Simulation summary

| Formula | System | Theory | Shortest Co-Ir distance from the solute [angstrom] | Bader partial charge of the Co impurity atom [e] | Atomic magnetic moment of the Co solute, Hirshfeld partitioning [μB] | Voronoi volume of the Co solute [Å3] |
|---|---|---|---|---|---|---|
| cobalt at the Σ3 (111)[1-10] symmetric tilt grain boundary in fcc iridium | lowest-energy site, one solute atom per 0.77 nm² | DFT-r2SCAN | 2.70 | 0.60 | 2.04 | 13.9 |